compound	space group	theory	σ_abs/V for a small spherical nanoparticle in water at λ = 400–700 nm [μm²/μm³]	σ_abs/V for a small spherical nanoparticle in water at λ = 700–1350 nm [μm²/μm³]
Sc₅CuAl₄	P4/mmm	r²SCAN	17	5.2